vdW-DF2 predicts that trigonal lithium calcium hexafluoroaluminate [P-31m, no. 162] (remark: doubtful: it includes the strain energy of another functional's geometry) has a total energy with respect to the P-31c-ordered phase of 327.6 meV per atom.